Within optB88-vdW, Pd ([111] axis strained uniaxially by -1.6%) is found to have a resistivity times mean free path, ρλ (in the basal plane) of 4.582 10⁻¹⁶ Ω m², a resistivity times mean free path, ρλ (along c) of 3.765 10⁻¹⁶ Ω m², an energy relative to the unstrained cell of 1.951 meV/atom and a uniaxial stress, positive in tension of -2.704 GPa.
Within PBEsol, Pb6S2SeTe3 in Cm, no. 8 is found to have a bulk modulus of 50 GPa.
CuGaMg2Se4 in I-42m, no. 121 was studied in BEEF-vdW, where its hole mass (harmonic mean over directions) equals 0.551 m_e.
Within PBEsol, Al3CoNiTi in I4/mmm, no. 139 is found to have a computed band gap of 0.00 eV.